{"compound": "CaPtOF2", "space_group": "P-3m1", "method": "DFT (r2SCAN)", "crystal density [g/cm3]": 6.70, "E_compound − E_competing phases [meV per atom]": 306, "energy of cohesion [eV/atom]": 4.91, "total density of states (TDOS) at EF [per eV per atom]": 0.26}
{"compound": "HfPdGe", "space_group": "Pnma", "method": "DFT (r2SCAN)", "crystal density [g/cm3]": 11.81, "E_compound − E_competing phases [meV per atom]": -127, "energy of cohesion [eV/atom]": 5.64, "total density of states (TDOS) at EF [per eV per atom]": 0.05}
{"compound": "Zn3La2P4", "space_group": "P-3m1", "method": "r2SCAN+rVV10", "crystal density [g/cm3]": 5.05, "E_compound − E_competing phases [meV per atom]": 51, "energy of cohesion [eV/atom]": 4.02}
{"compound": "GeNb2O7", "space_group": "Pnna", "method": "r2SCAN+rVV10", "crystal density [g/cm3]": 5.61, "E_compound − E_competing phases [meV per atom]": 77, "energy of cohesion [eV/atom]": 6.30}